- GaSi2 (Pmma): a learned potential, on a structure that the potential relaxed and DFT didn't mean atomic volume of the structure optimised with a machine-learned potential and not with DFT 19.35 Å3/atom, ΔE_f with both energy and relaxation from an ML potential instead of DFT 0.136 eV atom⁻¹, energy relative to competing phases from a machine-learning potential, on a geometry optimized with the potential but not with DFT 136 meV per atom
- Pb3CuPt2Zr3 (P3m1): a learned potential, on a structure that the potential relaxed and DFT didn't mean atomic volume of the structure optimised with a machine-learned potential and not with DFT 21.38 Å3/atom, ΔE_f with both energy and relaxation from an ML potential instead of DFT -0.536 eV atom⁻¹, energy relative to competing phases from a machine-learning potential, on a geometry optimized with the potential but not with DFT 71 meV per atom
- Re6IrB3 (P63mc): a learned potential, on a structure that the potential relaxed and DFT didn't mean atomic volume of the structure optimised with a machine-learned potential and not with DFT 11.82 Å3/atom, ΔE_f with both energy and relaxation from an ML potential instead of DFT -0.168 eV atom⁻¹, energy relative to competing phases from a machine-learning potential, on a geometry optimized with the potential but not with DFT 114 meV per atom
- Cs2Si2Te2S3 (P213): a learned potential, on a structure that the potential relaxed and DFT didn't mean atomic volume of the structure optimised with a machine-learned potential and not with DFT 36.67 Å3/atom, ΔE_f with both energy and relaxation from an ML potential instead of DFT -0.933 eV atom⁻¹, energy relative to competing phases from a machine-learning potential, on a geometry optimized with the potential but not with DFT 40 meV per atom